Computed values

FeInF6 (space group R-3)
functional: r2SCAN+U
capacity on filling it with Li: 92 mAh/g
mean voltage of filling it with Li: 3.25 V